Formula & System & Functional & Remark & Indium-115 quadrupolar coupling C_Q [MHz] \\
\hline
amorphous InGaZnO4 of low density (5.24 g/cm³) & In atom (bonded to 5 O at 2.06 to 2.26 Å), defect-free, quenched sample 2 & r2SCAN with semicore states & such values missed their lab check, which had only other elements; a learned potential made the glass & 242 \\